Compound	Symmetry	Theory	Result
La4Ga2C	I4/mmm, No. 139	r2SCAN	La–C nearest-neighbor distance 2.56 Å; La–Ga nearest-neighbor distance 3.02 Å
CsNdS2	P6_3/mmc, No. 194	r2SCAN+rVV10	Nd–S nearest-neighbor distance 2.86 Å; Cs–S nearest-neighbor distance 3.48 Å
Ba2Mg2Zn15	R-3m, No. 166	r2SCAN	smallest zinc–zinc separation d_min 2.64 Å; smallest magnesium–magnesium separation d_min 2.82 Å; Ba–Mg nearest-neighbor distance 3.31 Å
Ba5SnTe6	C2/m, No. 12	r2SCAN+rVV10	Sn–Te nearest-neighbor distance 3.33 Å; Ba–Te nearest-neighbor distance 3.45 Å
La4InSb2	I-42d, No. 122	r2SCAN+rVV10	La–In nearest-neighbor distance 3.23 Å; La–Sb nearest-neighbor distance 3.23 Å
Cu3Cr8GeS16	R3m, No. 160	r2SCAN	Cu–S nearest-neighbor distance 2.26 Å; Ge–S nearest-neighbor distance 2.26 Å; Cr–S nearest-neighbor distance 2.34 Å
Rb3La2DySe6	C2/m, No. 12	r2SCAN+rVV10	Dy–Se nearest-neighbor distance 2.90 Å; La–Se nearest-neighbor distance 3.02 Å; Rb–Se nearest-neighbor distance 3.41 Å
RbMo2PoO8	C2/c, No. 15	r2SCAN	Mo–O nearest-neighbor distance 1.73 Å; Po–O nearest-neighbor distance 2.17 Å; Rb–O nearest-neighbor distance 2.81 Å